First-principles data

When the cleavage of CH3CH(CH3)OH* into CH3CH(CH3)O* and H* on the (0001) face of ruthenium predosed with 1.9 chd per square nanometre (1.59 nm² cell, chd: 1,3-cyclohexadiene) is calculated with RPBE//rev-vdW-DF2 (remark: the reactant is unbound in this method, so this means little), the activation barrier from the adsorbed reactant is 0.68 eV.
We ran optB88-vdW//rev-vdW-DF2 on the reaction CH3CH2I* → C2H5* + I* on Ir(111) precovered with 11.6 F per nm² (1.03 nm² cell) (remark: the same calculation in rev-vdW-DF2 missed its lab check on clean surfaces' barriers) and found that its activation barrier from the adsorbed reactant is 0.43 eV, its reverse activation barrier from the separately adsorbed products is 1.54 eV and its energy of the transition state less that on the clean surface, both relative to the gas is -1.13 eV.
We ran rev-vdW-DF2 on the reaction Rh(EtCp)(cod)* → Rh(cyclo[CH2CH2CHCHCH2CHCHCH])(EtCp)* + H* on Rh(111) precovered with 1.3 (EtCp) per nm² (1.57 nm² cell, cod: 1,5-cyclooctadiene) (remark: this method missed its lab check on clean surfaces' barriers) and found that its activation barrier from the adsorbed reactant is 0.54 eV and its energy of the transition state less that on the clean surface, both relative to the gas is 0.18 eV.